Simulation summary

Within PET-OMat-S+D3(BJ) (machine-learned potential), HfSn2S6 (hafnium tin sulfide) [R-3] is found to have a volume per atom of 22.4 Å³/atom.